Simulation summary

At the BEEF-vdW level, neutral B at an interstitial site (B_i) in hafnium tantalum carbide (HfTa5C5) (C2/m) (periodic cell with 33 atoms) shows a density of states within about 0.4 eV of the Fermi level of 0.301 states/eV per atom.
At the HSE06 level, a vanadium dopant on a Cr site (site 1 of 2) in chromium selenide (Cr3Se4) (P-1) (on 1 of 12 sublattice sites) shows a density of states within about 0.4 eV of the Fermi level of 0.022 states/eV per atom, a spin polarisation near the Fermi level of 11.92 %, a net spin moment of the cell of 1 μB and a largest spin moment on one atom of 3.453 μB.